Calculated properties

HSE run on niobium monosulfide [#187], +2% biaxial strain in the (10-10) plane, other dimensions held finished: theoretical E_gap = 0.00 eV